Simulation summary

r²SCAN+rVV10 run on a single Ta adatom on Al(111) under 3% of biaxial compression (remark: the adatom is metastable, as it's lower once it enters or rearranges the surface) finished: nearest-neighbour distance to Al at the preferred adsorption site = 2.38 Å, had at the global-minimum site (zero at the clean surface's outermost atom) = 1.68 Å, abs(μ_spin) on the adatom (Hirshfeld, lowest site) = 0.00 Bohr magnetons